First-principles data

In experiments on Ru2USi2 (I4/mmm), the ordered moment is 0.03 μB (for U, approximate saturation moment). We ran MS2 on Ru2USi2 (space group #139) and found that its U spin moment is 1.91 Bohr magnetons.

When USi3 (space group Pm-3m) is calculated with optB86b-vdW, the U spin moment is 0.00 Bohr magnetons.

Experiment gives UN (Fm-3m) an ordered moment of 0.75 μB (NaCl type, for U, 0 K, neutron diffraction). When rock salt uranium nitride is calculated with vdW-DF3-opt2, the U spin moment is 1.04 Bohr magnetons.

In the lab, UO2 (Fm-3m) shows an ordered moment of 1.74 μB (fluorite, for U). When cubic uranium dioxide is calculated with RPBE, the U spin moment is 1.70 Bohr magnetons.

When alpha-uranium disilicide is calculated with B3LYP, the U spin moment is 2.36 Bohr magnetons.

As measured, UAs2 (P4/nmm) has an ordered moment of 1.6 μB (tetragonal, for U, neutron diffraction). We ran SCAN on UAs2 (space group P4/nmm) and found that its U spin moment is 1.66 Bohr magnetons.

We ran r2SCAN+D3 on UAl3 (space group Pm-3m) and found that its U spin moment is 2.28 Bohr magnetons.

When rock salt uranium monoxide is calculated with vdW-DF3-opt2, the U spin moment is 1.52 Bohr magnetons.